(101) face of alpha-cristobalite SiO₂ carrying 4.9 hydroxyls per square nanometre as single silanols, Cl atom (in Cl3HSW; bonded to W; accepting 2 H bonds from O; one of 3 alike) of the adsorbed product of the step O-WCl4* + H2S → O-WCl3(SH)* + HCl (earlier: WCl5 binds at O-H and loses Cl as HCl), coverage 0.61 per nm²
functional: PBEsol ΔSCF on r2SCAN+rVV10 geometries
remark: not checked against measurements; the product may have lower forms
core-level Cl 2p3/2 binding-energy shift (relative to Cl bonded to H in gaseous HCl): -2.21 eV

monoclinic HfO₂, Al–Nb complex (Al_Hf–Nb_Hf), charge -1, spin 1/2, about C1 symmetry, nucleus: Nb with 7 O at 2.02 to 2.25 Å, part of the defect and with the most spin
functional: HSE06
net spin on the atom (in its Voronoi cell): 0.759 electrons
net s spin on the atom (in its PAW sphere): 0.005 electrons
net p spin on the atom (in its PAW sphere): 0.007 electrons
net d spin on the atom (in its PAW sphere): 0.742 electrons